Computed values

GLLB-SC predicts that trigonal ordered GaSe0.5S0.5 (space group No. 156) has a calculated band gap of 1.99 eV.
PW91 gives the cubic SrCaOsH6(110) surface (space group No. 216) (5.2 Å film) (remark: doubtful: it includes the strain energy of another functional's geometry) a surface energy per unit area of 0.68 J/m^2.